monoclinic CoAs2 in No. 14, shear strain of +4.5% between the [010] and [001] directions / DFT-PBEsol / strain energy: 11.83 meV atom⁻¹ / τ: 5.575 GPa